First-principles data

* TiV4Si3 (I4/mcm, tetragonal), (001)-plane biaxial strain: -1.2%: LDA E(ε) − E(0) 5.473 meV atom⁻¹, mean in-plane normal stress in the tension-positive convention -5.594 GPa